Calculated properties

| Compound | Symmetry | System | Functional | Remark | Result |
|---|---|---|---|---|---|
| a-InGaZnO (In:Ga:Zn = 1:1:4) | - | O atom (bonded to 4 Zn; 3.45 Å from the defect) at an O vacancy (charge 0; the missing O was bonded to 1 Ga and 2 Zn; nearest metals Ga at 1.5 Å, Zn at 1.7 Å, Zn at 2.2 Å, Zn at 3.1 Å and Zn at 3.2 Å) | r2SCAN | such values missed their lab check; a learned potential made the glass; the sign means little, as η is near 1 | ¹⁷O quadrupolar coupling constant C_Q -1.33 MHz; quadrupolar asymmetry 0.93 |
| HfZrO$_4$ | Pc | substitutional Al impurity at the Zr site, N↑ − N↓ equivalent to 1 μB at q = 0 and 0 μB at q = -1 | r2SCAN | the same atoms are lower as another defect; from an extrapolated curve; such values missed their lab check | reorganisation energy λ for q = 0, starting at the q = -1 equilibrium geometry 0.98 eV; Huang–Rhys factor S for relaxation in charge state 0 from the geometry of charge state -1 28 |